monoclinic S₄Se₄Sn₃Ta (P2/m, no. 10), neutral S-site vacancy (V(S)) (next to 3 Sn), 24-atom cell, μi = μi(pure element) by HSE06+D3(BJ) (remark: doubtful: it includes the strain energy of another functional's geometry) → energy of formation 2.50 eV
cubic GeInNa (F4̄3m, no. 216), Na-site Cd (Cd(Na)), substitution level 1/8 by PBEsol → DOS within ~0.4 eV of EF 0.174 states/eV per atom
Hf2Zr2S7Te (Pm) by SG4 → DOS within ~0.4 eV of EF 0.154 states/eV per atom
tetragonal AuInTe₂ (I4̄2m, no. 121) by r²SCAN → conduction-band effective mass 0.27 m_e
Hf3AlN (Cmcm), Bi substituting for Hf (15-fold site), 1 in 18 by r²SCAN+SOC → DOS within ~0.4 eV of EF 0.470 states/eV per atom
HT-TiPtGe (Pnma), (010) surface, 5.8 Å film by MS-PBEl (remark: doubtful: it includes the strain energy of another functional's geometry) → specific surface energy 2.06 J/m²
tantalum carbosulfide (Ta₂CS₂), neutral S-site vacancy (V(S)) in a sheet, supercell of 35 atoms by r²SCAN+SOC → DOS within ~0.4 eV of EF 0.245 states/eV per atom
Au5Sn (R32), Na substituting for Sn, 1 in 4 by r²SCAN+SOC (remark: doubtful) → DOS within ~0.4 eV of EF 0.319 states/eV per atom
(112̄0) rhombohedral C₄Ta₂WZr surface (R3m, no. 160), 7.9 Å thick by r²SCAN+D3(BJ)-ATM → specific surface energy 3.45 J/m²
rhombohedral Co₅NiRh (R3m, no. 160) by PET-OMat-S (machine-learned potential) → formation energy per atom 0.06 eV per atom
(010) orthorhombic Ca₃Rh surface (Pnma, no. 62), 9.3 Å thick by r²SCAN → specific surface energy 0.53 J/m²
rhombohedral O₈SrTi₄ (R3̄m, no. 166), Sr-site La (La(Sr)), substitution level 1/4 by r²SCAN → DOS within ~0.4 eV of EF 0.554 states/eV per atom
orthorhombic Br₂FY (Immm, no. 71), nanosheet, 3-layer slab by vdW-DF2 → EA 4.11 eV
trigonal C₃Nb₄TaV (P3m1, no. 156), neutral antisite Ta on the vanadium sublattice (Ta(V)), supercell of 36 atoms by r²SCAN → average nearest-neighbor outward relaxation at the defect site 0.045 angstrom, maximum host-atom displacement 0.049 angstrom
(112̄0) trigonal BiCl₆CsMn surface (P312, no. 149), 13.7 Å thick by HISS → maximum local spin moment 4.632 μB
(112̄0) rhombohedral Br₂Li₄NNa surface (R3̄m, no. 166), 3.8 Å thick by r²SCAN+D3(BJ)-ATM → IP 3.17 eV